crystal, space group, functional, plasma frequency [eV], √⟨v_F²⟩ [×10⁵ m/s], ρλ [×10⁻¹⁶ Ω m²], lowest plasma frequency ωp [eV], ħω_p (max) [eV], resistivity × MFP along the best axis [×10⁻¹⁶ Ω m²]
Sr4Ag3Au, "Pmm2, orthorhombic", r2SCAN, 4.15, 5.72, 18.1, 3.48, 4.88, 13.8
Ca2Au4ZnSi3, P-4m2, r2SCAN, 5.39, 7.72, 13.6, 5.11, 5.53, 12.3
V2RuC, "R-3m, rhombohedral", r2SCAN, 5.27, 4.16, 8.00, 3.56, 5.95, 6.55
In4As3Se, "I-42m, tetragonal", r2SCAN+rVV10, 3.52, 7.32, 29.6, 3.36, 3.60, 28.7